Formula & System & Theory & Remark & Mean energy of the Te s level in the conduction band (above the valence band edge) [eV] & Bottom of the Te s level in the conduction band (above the valence band edge) [eV] & Top of the Te s level in the conduction band (above the valence band edge) [eV] & Filling of the Te s level in the conduction band [%] & Share on Te of the Te s level in the conduction band [%] \\
\hline
cubic SiC (3C, F-43m) with 3.12% of the silicon atoms replaced by tellurium (1.5×10²¹ cm⁻³) & without spin-orbit coupling, r2SCAN cell size and shape kept as before doping, periodically spaced neutral dopants, local point group -43m & LAK on r2SCAN geometries & not checked against measurements; another form is close in energy, and other methods may prefer it & 3.77 & 3.64 & 3.88 & 0.0 & 28 \\